Calculated properties

When rhombohedral BaNi2(AsO4)2 (space group R-3) (at 300 K) is calculated with r²SCAN+U, the frequency below which heat is carried in 100 nm grains (50%) is 80 cm-1 and the frequency below which heat is carried in 100 nm grains (90%) is 215 cm-1.